DFT results

- orthorhombic CoCu (Pmmn, no. 59), at the lattice parameters of PtCu: RPBE (remark: doubtful) mean magnitude of the group velocity on the Fermi surface 2.768 10⁵ m/s
- Ba2FeTaO6 (P4/mmm), -1.5% biaxial strain in the (001) plane: PET-OMat-S (machine-learned potential) (remark: not the ground state) strain energy Es 6.189 meV per atom, average in-plane normal stress (+ tensile, − compressive) -4.902 GPa
- rhombohedral Co₂Pd₂Mn (R3m, no. 160): PBEsol cell parameter a 2.668 Å, unit cell dimension c 31.16 Å, ρ 9.998 g/cm^3, avg. NN distance rNN 2.507 Å, shortest bond length from Co to its first coordination sphere 2.405 Å, longest center-to-vertex distance in the Co coordination polyhedron 2.668 Å
- hexagonal YRu₃Si₂ (P6/mmm, no. 191): PBEsol volume per atom 15.8 Å^3/atom